First-principles data

- Hg2Mn2S3Te (space group Pm): PBEsol mean atomic volume 22.7 Å³ per atom
- rhombohedral TaK3SeTe3 (space group R3m): r2SCAN ε_s 8.6
- monoclinic Cd4PbS3Se2 (space group C2/m): PBEsol (remark: doubtful: the gap is so narrow that the bands may be inverted) hole effective mass m_h* harmonically averaged over directions 0.370 m_0
- orthorhombic NiV2 (space group Fmmm), +1% (010) biaxial strain: PBEsol mean atomic volume 12.0 Å³ per atom
- In4NAs2Sb (space group R3m): LDA mean atomic volume 25.7 Å³ per atom
- orthorhombic MoIrRuNb (space group Pmmm): vdW-DF-C09 DOS within ~0.2 eV of E_F 1.002 states/eV per atom, avg. Fermi velocity v_F 5.338 10⁵ m/s
- hexagonal AlTi4N2S (space group P-6m2): HSE06 frequency of the lowest Γ-point optical mode (negative values denote imaginary frequencies) 131.1 cm^-1
- rhombohedral Ag6TeS6 (space group R-3m): SevenNet-0 (machine-learned potential) mean atomic volume 22.0 Å³ per atom